Simulation summary

| Formula | Symmetry | System | Method | Remark | Result |
|---|---|---|---|---|---|
| Pt7Sn3Se12 | Pm | - | r²SCAN | - | calculated density 8.29 g/cm^3; ΔE vs. competing phases 40 meV/atom; cohesion energy 4.12 eV atom⁻¹ |
| LiHoS2 | R-3m | temperature: 300, carriers: holes, doping: 19 | r2SCAN's bands with HSE06's correction to the gap (with spin-orbit coupling) | 4f levels left out | bandgap calculated with spin–orbit coupling (SOC) 2.71 eV |